According to r2SCAN, the S_F defect (site 3 of 3) in F₅GaSr (space group No. 15) (1 in 20) has a total spin moment per cell of 1 μ_B and a largest single-site spin moment (m_max) of 0.637 μ_B.
At the r²SCAN+D3(BJ) level, the V_Cd× defect (site 2 of 2) in Cd₂MgO₇Zn₄ (space group No. 8) (42-atom cell) shows a total spin moment per cell of 2 μ_B and a largest single-site spin moment (m_max) of 0.104 μ_B.
At the r²SCAN-L level, the C_O defect (5-fold site) in orthorhombic dicadmium stannate (1 in 16) shows a total spin moment per cell of 2 μ_B and a largest single-site spin moment (m_max) of 0.675 μ_B.
At the PBEsol level, a neutral O vacancy (site 7 of 8) in ζ-V2O5 (space group C2/m) (42-atom cell) (remark: doubtful: the moment doesn't fit the electron count, so bands are partly filled on this k-mesh) shows a total spin moment per cell of 1.333 μ_B and a largest single-site spin moment (m_max) of 0.231 μ_B.
At the PBEsol level, the Coᵢ× defect in Ba₂LaO₆Ru (space group No. 148) (30-atom cell) (remark: not the ground state) shows a total spin moment per cell of 8 μ_B and a largest single-site spin moment (m_max) of 1.513 μ_B.
According to HSE06, the V_O× defect in AsMnOSc (space group No. 129) (32-atom cell) (remark: doubtful) has a total spin moment per cell of 35.3 μ_B.
At the LDA level, the V_Ga× defect (next to 3 As and 1 P) in AlAs₃Ga₃P (space group No. 156) (32-atom cell) (remark: doubtful) shows a total spin moment per cell of 0.000 μ_B and a largest single-site spin moment (m_max) of 0.000 μ_B.
According to r2SCAN, the Sb_Al defect in 3C-aluminium nitride (1 in 27) has a total spin moment per cell of 0.000 μ_B and a largest single-site spin moment (m_max) of 0.000 μ_B.
At the r2SCAN level, the Br_Se defect (site 3 of 4) in wurtz-kesterite GeLi₂Se₄Zn (1 in 16) shows a total spin moment per cell of 1 μ_B and a largest single-site spin moment (m_max) of 0.240 μ_B.
At the RS-DDH level, the Ir_Te defect in α-tellurium(IV) oxide (1 in 8) shows a total spin moment per cell of 1 μ_B and a largest single-site spin moment (m_max) of 0.582 μ_B.
At the DD-r²SCANH level, Co substituting for Hf in cotunnite HfO2 (space group Pnma) (12.5% Co) shows a total spin moment per cell of 3 μ_B and a largest single-site spin moment (m_max) of 3.043 μ_B.
At the HSE06 level, the Sb_Se defect in a sheet of bismuth selenide bromide (1 in 12) shows a total spin moment per cell of 1 μ_B and a largest single-site spin moment (m_max) of 0.297 μ_B.
According to LDA, the Ge_Ga defect in AgCd₂GaSe₄ (space group No. 121) (1 in 5) (remark: doubtful: the moment doesn't fit the electron count, so bands are partly filled on this k-mesh) has a total spin moment per cell of 0.696 μ_B and a largest single-site spin moment (m_max) of 0.109 μ_B.
At the MS-B86bl level, the Cu_Al defect (site 2 of 2) in monocalcium dialuminate (space group No. 15) (1 in 16) shows a total spin moment per cell of 2 μ_B and a largest single-site spin moment (m_max) of 0.978 μ_B.
According to PBEsol, the N_O defect (site 2 of 4) in BF₃Na₂O₄S (space group No. 2) (12.5% N) has a total spin moment per cell of 1 μ_B and a largest single-site spin moment (m_max) of 0.478 μ_B.
At the r²SCAN+D3(BJ)-ATM level, Hf substituting for Ta (site 2 of 2) in SrTa4O11 (space group P6322) (1 in 8) shows a total spin moment per cell of 1 μ_B and a largest single-site spin moment (m_max) of 0.410 μ_B.
According to rVV10, Fe substituting for Mn in Mn2GeBr6 (space group C2/m) (1 in 8) (remark: doubtful: it relaxed to a cell whose proportions differ from the given one's by over 8%) has a total spin moment per cell of 39 μ_B and a largest single-site spin moment (m_max) of 4.516 μ_B.
At the r2SCAN level, Ag substituting for Ga in zinc-blende GaSb (space group F-43m) (3.7% Ag) (remark: doubtful: the moment doesn't fit the electron count, so bands are partly filled on this k-mesh) shows a total spin moment per cell of 0.750 μ_B and a largest single-site spin moment (m_max) of 0.059 μ_B.
At the HLE16 level, the Mg_Li defect in GeLi₂O₅V (space group No. 129) (12.5% Mg) shows a total spin moment per cell of 5.003 μ_B and a largest single-site spin moment (m_max) of 1.692 μ_B.
At the HISS level, the V_Cl× defect in CdCl₆CsSc (space group No. 149) (27-atom cell) shows a total spin moment per cell of 1 μ_B.
According to r2SCAN, the V_Bi× defect in BiLaO₃ (space group No. 148) (30-atom cell) has a total spin moment per cell of 1 μ_B and a largest single-site spin moment (m_max) of 0.166 μ_B.
According to r²SCAN+D3(BJ)-ATM, the V_Ga× defect (site 4 of 5) in Ga₅In₂Sb₇ (space group No. 160) (42-atom cell) (remark: doubtful: the moment doesn't fit the electron count, so bands are partly filled on this k-mesh) has a total spin moment per cell of 0.649 μ_B and a largest single-site spin moment (m_max) of 0.111 μ_B.
At the r2SCAN level, the N_O defect in Eu₂I₂O (space group No. 72) (1 in 6) shows a total spin moment per cell of 83 μ_B and a largest single-site spin moment (m_max) of 6.759 μ_B.
According to r2SCAN, Cs substituting for Ba in BaCrO4 (space group I41/amd) (1 in 6) (remark: doubtful) has a total spin moment per cell of 1.001 μ_B and a largest single-site spin moment (m_max) of 0.122 μ_B.